Task: estimate the r2SCAN result for SrRh₂Zn in #166.
Answer: distance between the nearest rhodium and zinc atoms 2.55 Å and distance between the nearest strontium and rhodium atoms 2.85 Å

Q: What does r2SCAN give for SrDyAl₃O₇ in #35?
A: The distance between the nearest aluminum and oxygen atoms is 1.72 Å, the distance between the nearest dysprosium and oxygen atoms is 2.25 Å and the distance between the nearest strontium and oxygen atoms is 2.52 Å.

Q: What does r2SCAN give for ErS in #225?
A: The L* is 92, the CIELAB red-green coordinate a* is -4, the b* value is 24 and the CIELAB chroma C* is 24.

Task: estimate the r2SCAN result for Sc₈C₃OSe₄ in #166.
Answer: interband ε2 at 3 eV 7.5 and interband ε2 at 5 eV 9.8